DFT results

- WOF3 (#19): r2SCAN+U b-axis electron effective mass 0.46 m₀